## FeAl3 (space group P42/mnm), on the lattice of FeIn3
DFT (LDA) results
calculated minimum direct energy gap: 0.663 eV

## AgInTe$_{2}$O$_{8}$ (space group C2/m, monoclinic), constrained to the AgInSe$_{2}$O$_{8}$ lattice
hybrid DFT (HSE06) results
calculated minimum direct energy gap: 1.828 eV